| crystal | symmetry | case | functional | largest single-atom E_kin excluding the struck atom, following a recoil of 6.91 eV [eV] | largest single-atom E_kin excluding the struck atom, following a recoil of 8.29 eV [eV] | largest single-atom E_kin excluding the struck atom, following a recoil of 9.95 eV [eV] | largest single-atom E_kin excluding the struck atom, following a recoil of 11.9 eV [eV] | largest single-atom E_kin excluding the struck atom, following a recoil of 13.1 eV [eV] | largest single-atom E_kin excluding the struck atom, following a recoil of 14.3 eV [eV] |
|---|---|---|---|---|---|---|---|---|---|
| gallium phosphide | F-43m | recoil event initiated on the phosphorus sublattice, primary knock-on atom with 4 bonds to Ga, initial velocity along [0.75 0.4 1], 54° from head-on with a bonded neighbor, aimed 1.3 Å wide of the P atom 3.6 Å ahead, 144-atom system at 0 K | r2SCAN molecular dynamics | 1.3 | 1.1 | 1.6 | 1.0 | 2.1 | 1.2 |